* KH$_2$OBr$_2$Cl (space group Pc): GGA-PBEsol crystallographic density D$_x$ 2.712 g cm⁻³, average nearest-neighbor distance ⟨d$_{NN}$⟩ 1.813 Å, a-axis lattice constant 4.323 Å, lattice constant b 9.522 Å, lattice parameter c 8.412 Å, lattice parameter β (conventional cell) 116.8 °
* YGaO3 (space group R3c): GGA-PBE crystallographic density D$_x$ 5.855 g cm⁻³, average nearest-neighbor distance ⟨d$_{NN}$⟩ 2.021 Å, a-axis lattice constant 5.451 Å, lattice parameter c 13.66 Å, mean interatomic distance between yttrium and its 6 nearest neighbouring atoms 2.315 Å